First-principles data

Task: estimate the dielectric-dependent r2SCAN hybrid on r2SCAN geometries result for substitutional In on the Si site at the C-core 90° Shockley partial in SiC in F$\bar{4}$3m (Burgers vector 1/6⟨112⟩, line along ⟨110⟩, glide plane (111), core structure: glide set, with the double-period reconstruction, one defect per 12.3 Å of line) (remark: the same calculation in r2SCAN missed its lab check in Si).
Answer: binding energy to the dislocation (positive if they attract, charge -1) 1.22 eV

Q: What does dielectric-dependent r2SCAN hybrid on r2SCAN geometries give for Re_Si at the 90° Shockley partial in Si in Fd$\bar{3}$m (Burgers vector 1/6⟨112⟩, line along ⟨110⟩, glide plane (111), core structure: glide set, with the single-period reconstruction, one defect per 15.4 Å of line) (remark: the same calculation in r2SCAN missed its lab check)?
A: The binding energy to the dislocation (positive if they attract, charge -1) is 1.15 eV.

Q: What does DFT-r2SCAN give for O_i at the 90° Ga-core Shockley partial in gallium arsenide GaAs in F$\bar{4}$3m (Burgers vector 1/6⟨112⟩, line along ⟨110⟩, glide plane (111), core structure: glide set, with the double-period reconstruction, one defect per 16.0 Å of line) (remark: this method missed its lab check in Si)?
A: The binding energy to the dislocation (positive if they attract, charge 0) is 1.41 eV.

Q: What does HSE06 on r2SCAN geometries give for C_i at the core of the undissociated screw dislocation in Ge in Fd$\bar{3}$m (Burgers vector 1/2⟨110⟩, line along ⟨110⟩, core structure: glide set, reconstructed with a double period, one defect per 16.1 Å of line) (remark: the same calculation in r2SCAN missed its lab check in Si; an electronic state is unsure)?
A: The binding energy to the dislocation (positive if they attract, Fermi level 0.17 eV above the valence band) is 2.29 eV and the binding energy to the dislocation (positive if they attract, Fermi level 0.42 eV above the valence band) is 2.44 eV.